First-principles data

At the LDA level, the tetragonal CoCu8 (110) surface (space group No. 139) (10.6-Å-thick slab) shows a net spin moment of 0.1 μB per atom.
At the PBEsol level, a (001) film of Mn3Co2 (about 9 Å thick ({11-21} on the underlying hexagonal axes), with Fe for the outermost Co) (remark: doubtful) shows a net spin moment of 0.5 μB per atom.